Calculated properties

Calculations on YGeS (space group #129) with rMS-RPBEl (remark: doubtful: it includes the strain energy of another functional's geometry) yield a heat of formation of -1.4 eV per atom.
Calculations on a sheet of ScBiTe3 with WC (remark: doubtful) yield an E_vac − E_VBM of 5.9 eV.